1. hexagonal NiZn3 (#194): DFT (r2SCAN) resistivity times mean free path along worst axis 8.91 ×10⁻¹⁶ Ω m²